With r2SCAN+rVV10, we obtain for cubic PaN(100) with a cubic CuAu3(100) overlayer a work of separation of 2.57 J/m², a shortest distance across of 2.99 Å and a contact potential of 2.37 eV. Calculations on cubic Li3Sb(111) with a tetragonal BaTiO3(210) overlayer with r2SCAN+rVV10 yield a work of separation of 1.28 J/m², a shortest distance across of 1.89 Å and an interface dipole of -1.98 eV. Calculations on tetragonal Ca4Sb2O(001) with a cubic Cu(100) overlayer with r2SCAN+rVV10 (remark: this method failed a lab check: work of separation) yield a work of separation of 1.30 J/m². Calculations on tetragonal Cu2CdSnS4(001) with an orthorhombic CuTe(001) overlayer with r2SCAN+rVV10 (remark: this method failed a lab check: work of separation) yield a work of separation of 0.280 J/m². With r2SCAN+rVV10, we obtain for tetragonal CuAlS2(101) with a tetragonal Zr3GeO8(101) overlayer, coincidence cell 2 a work of separation of 1.53 J/m², a shortest distance across of 1.70 Å and an interface dipole of -2.04 eV. Calculations on orthorhombic NaAlF4(010) with a cubic Ag(110) overlayer with r2SCAN+rVV10 (remark: this method failed a lab check: work of separation) yield a work of separation of 0.362 J/m². With r2SCAN+rVV10, we obtain for cubic Ge(110) with a cubic MgAu(110) overlayer a shortest distance across of 2.58 Å and an interface dipole of -0.592 eV. With r2SCAN+rVV10 with HSE06 band edges, we obtain for cubic ScPtSb(110) covered by cubic CoSi(110) (remark: this method failed a lab check: a barrier's change between two metals on one substrate) an electron barrier of 0.610 eV and a hole barrier of 0.167 eV. Calculations on Ge2O7Y2 (#14) with r2SCAN yield an electronic permittivity by r2SCAN of 3.32. Calculations on orthorhombic Rb2S3(110) covered by tetragonal Ta5Si3(110) with r2SCAN+rVV10 with HSE06 band edges (remark: this method failed a lab check: a barrier's change between two metals on one substrate) yield an electron barrier of 1.84 eV and a hole barrier of 0.558 eV. With r2SCAN+rVV10, we obtain for Fm-3m Ag(110) on Pna21 MgSiN2(010) (remark: this method failed a lab check: work of separation) a work of separation of 0.959 J/m². With r2SCAN+rVV10, we obtain for cubic VN(100) with a cubic Au(100) overlayer, coincidence cell 2 a work of separation of 1.42 J/m², a shortest distance across of 2.47 Å and a contact potential of 1.46 eV. Calculations on Fm-3m Au(110) on R-3m KNdTe2(10-14) with r2SCAN+rVV10 yield a shortest distance across of 2.72 Å and an interface dipole of 1.40 eV. With r2SCAN+rVV10, we obtain for F-43m ZnTe(100) on F-43m SiC(100), fit 2 a shortest distance across of 1.90 Å. With HSE06 + SOC, we obtain for the CdS/Zn0.75Cd0.25Se0.875Te0.125 interface, pseudomorphic on InP(001) an electron barrier from the first layer into the second of 0.409 eV, a hole barrier from the first layer into the second of -0.798 eV, a computed first layer's gap of 2.09 eV and a computed second layer's gap of 1.70 eV. With r2SCAN+rVV10, we obtain for Ca(OH)2/W0.25Mo0.75S2 bilayer a binding energy of 13.8 meV/Å², a spacing of 2.37 Å and an interface dipole of -0.166 eV.